Ni₄Pd₅Cu (P4/mmm) by r2SCAN => ρ × λ (worst axis) 13.2 ×10⁻¹⁶ Ω m², degree of spin polarization of the current 48 %
Ac₂MnScO₆ (P4/mmm) by r²SCAN+U => ρ × λ (worst axis) 314 ×10⁻¹⁶ Ω m², degree of spin polarization of the current 100 %
Sc₂Rh₅B₂As (P4/mbm) by r2SCAN => ρ × λ (worst axis) 66.8 ×10⁻¹⁶ Ω m²
ZrV₂Ga₄ (I4/mmm) by r2SCAN => ρ × λ (worst axis) 117 ×10⁻¹⁶ Ω m²